Calculated properties

DFT-r2SCAN gives SrCuIn$_{5}$ (space group I4mm) a volume per atom of 25.6 A^3/atom.

r2SCAN+rVV10 predicts that gamma-InSe (space group R3m) has a reaction energy ΔE$_{rxn}$ for decomposition releasing Se(s) of 1.31 eV per Se atom.

DFT-r2SCAN gives LiScGaZr$_{2}$N$_{5}$ (space group P3m1) a formation energy from the elements of -1.51 eV atom⁻¹.

r2SCAN+rVV10 predicts that CuFe$_{2}$GeC$_{2}$O$_{4}$F$_{12}$ (space group P$\bar{1}$) has a theoretical density of 3.29 g/cm^3, a decomposition energy (negative if stable) of 29 meV per atom and a cohesive energy per atom of 4.70 eV atom⁻¹.

r2SCAN+rVV10 predicts that a (10$\bar{1}$1)-oriented surface of FrHgSb (space group P6$_{3}$/mmc) has a surface energy per unit area of 0.50 J/m2.

DFT-r2SCAN gives Fe3CuAl6 (space group P4/mmm) a theoretical density of 5.22 g/cm^3, a decomposition energy (negative if stable) of 7 meV per atom, a cohesive energy per atom of 4.19 eV atom⁻¹ and a density of states at the Fermi energy of 0.19 per eV per atom.

a learned potential, on a structure that the potential relaxed and DFT didn't predicts that Mg$_{4}$Mn$_{3}$Ga$_{5}$ (space group R$\bar{3}$m) has a mean atomic volume of the structure optimised with a machine-learned potential and not with DFT of 17.80 A^3/atom, a formation energy from a machine-learning potential on its own relaxed structure without DFT relaxation of -0.036 eV atom⁻¹ and a MLIP energy above competing phases (MLIP-relaxed structure, no DFT relaxation) of 132 meV per atom.

r2SCAN+U+rVV10 gives TiCO$_{3}$ (space group P$\bar{3}$) a volume per atom of 11.7 A^3/atom.

DFT-r2SCAN predicts that BeSc$_{2}$SiN$_{4}$ (space group P2$_{1}$) has a bulk modulus B of 173 GPa.

DFT-HSE06 gives CsZr$_{3}$F$_{13}$ (space group R$\bar{3}$m) a calculated direct band gap of 8.02 eV.

DFT-r2SCAN gives Sr$_{3}$Ta$_{3}$Ni$_{4}$ (space group Pbcm) (remark: the magnetic order is undecided) a total magnetic moment per atom of 0.03 μB/atom.

r2SCAN+DMFT at 600 K with a fixed double counting gives Cr$_{3}$CAs (space group Cmcm) (double counting: fixed, bands: r2scan, kelvin: 600) a magnetic-ion contribution to the states at the poorer edge of the DMFT gap (0 if there is no gap or a wide band sets it) of 0.00 %.

DFT-r2SCAN gives FeN (space group P6$_{3}$mc) a theoretical density of 5.24 g/cm^3, a decomposition energy (negative if stable) of 27 meV per atom and a cohesive energy per atom of 4.85 eV atom⁻¹.

r2SCAN+U gives Li$_{3}$MnAl$_{2}$NbO$_{7}$ (space group R3m) a calculated VBM–CBM gap of 1.28 eV.

r2SCAN+U+rVV10 gives MoSeF$_{7}$ (space group P1) a formation energy from the elements of -2.24 eV atom⁻¹.

HSEsol predicts that CsGaSe$_{2}$-mC16 has a calculated direct band gap of 3.55 eV, a theoretical density of 4.46 g/cm^3 and a decomposition energy (negative if stable) of 18 meV per atom.

DFT-r2SCAN predicts that La2AlCr2N5 (space group P-1) has a volume per atom of 13.3 A^3/atom.

r2SCAN+rVV10 gives Zn$_{3}$Sb$_{2}$P$_{4}$ (space group P2$_{1}$/c) (NM calculation) a formation energy from the elements of -0.20 eV atom⁻¹.

r2SCAN+DMFT at 600 K with a fixed double counting predicts that Cr3Rh5 (space group Amm2) (double counting: fixed, bands: r2scan, kelvin: 600) has a magnetic-ion contribution to the states at the poorer edge of the DMFT gap (0 if there is no gap or a wide band sets it) of 0.00 %.

DFT-r2SCAN gives Ba$_{3}$NiO$_{5}$ (space group I4/mcm) a theoretical density of 5.97 g/cm^3, a decomposition energy (negative if stable) of 73 meV per atom, a cohesive energy per atom of 5.02 eV atom⁻¹ and a density of states at the Fermi energy of 0.38 per eV per atom.

r2SCAN+rVV10 predicts that RbInTe2 (space group C2/c) has a formation energy from the elements of -0.87 eV atom⁻¹.

r2SCAN+U gives K$_{2}$Mn$_{7}$Fe$_{4}$O$_{20}$(OH)$_{2}$ (space group P1) a formation energy from the elements of -1.77 eV atom⁻¹.

DFT-r2SCAN predicts that La$_{2}$PdSiO$_{6}$ (space group C2/c) has a theoretical density of 5.93 g/cm^3, a decomposition energy (negative if stable) of 145 meV per atom and a cohesive energy per atom of 6.22 eV atom⁻¹.

PBEsol+DMFT at 600 K with a fixed double counting, paramagnetic gives HfTi$_{5}$Cr$_{6}$Ge$_{6}$ (space group Amm2) (double counting: fixed, bands: pbesol, kelvin: 600) a DMFT bandgap E$_{g}$ in the PM phase of 0.0 eV, a m*/m$_{band}$ (DMFT) of 2.85, a Sommerfeld constant per formula unit calculated within DMFT of 239.8 mJ/(mol K²), a DMFT persistent local moment of 1.76 Bohr magnetons and an instantaneous local moment (DFT+DMFT) of 2.65 Bohr magnetons.

DFT-r2SCAN gives Ti$_{2}$RuO$_{6}$ (space group Pbcn) a theoretical density of 5.22 g/cm^3, a decomposition energy (negative if stable) of 67 meV per atom and a cohesive energy per atom of 6.18 eV atom⁻¹.

r2SCAN+rVV10 predicts that PtZrIrS5 (space group P2/m) (no spin) has a theoretical density of 6.80 g/cm^3, a cohesive energy per atom of 5.32 eV atom⁻¹ and a density of states at the Fermi energy of 0.029 per eV per atom.

DFT-r2SCAN predicts that YCoHfN3 (space group Pmmn) has a theoretical density of 8.86 g/cm^3, a cohesive energy per atom of 6.14 eV atom⁻¹ and a density of states at the Fermi energy of 0.289 per eV per atom.

a learned potential, on a structure that the potential relaxed and DFT didn't gives Li$_{5}$AsO (space group Pnma) a mean atomic volume of the structure optimised with a machine-learned potential and not with DFT of 12.06 A^3/atom, a formation energy from a machine-learning potential on its own relaxed structure without DFT relaxation of -1.335 eV atom⁻¹ and a MLIP energy above competing phases (MLIP-relaxed structure, no DFT relaxation) of 34 meV per atom.

r2SCAN+rVV10 gives Bi$_{2}$ZnO$_{4}$ (space group Cc) a volume per atom of 15.0 A^3/atom.

r2SCAN+D4 predicts that W$_{2}$O$_{5}$I$_{2}$ (space group C2/c) has a formation energy from the elements of -1.78 eV atom⁻¹.

DFT-r2SCAN predicts that A15 Mo$_{3}$Si has a shear modulus G of 140 GPa and a Young's modulus of 357 GPa. When it is measured, the Young's modulus is 295 GPa (A15).

HSE06 with spin-orbit coupling predicts that CdGa2Sb2Te (space group Imm2) has an E$_{g}$,dir − E$_{g}$ (HSE06+SOC) of 0.00 eV and a HSE06 energy gap without minus with spin-orbit interaction of 0.24 eV.